| compound | symmetry | system | functional | remark | effective mass of electrons [mₑ] |
|---|---|---|---|---|---|
| InSiS$_{3}$ | C2/m | free-standing 2D crystal, 1-layer | mTASK | - | 0.69 |
| MgVO$_{3}$ | Cmcm | - | r²SCAN | - | 2.34 |
| Sb$_{6}$SSe$_{3}$Te$_{5}$ | Cm | - | r2SCAN+D3(BJ) | doubtful: the gap is so narrow that the bands may be inverted | 0.18 |
| Hf$_{2}$PtSe$_{4}$Te$_{2}$ | Cm | - | SCAN | doubtful | 1.24 |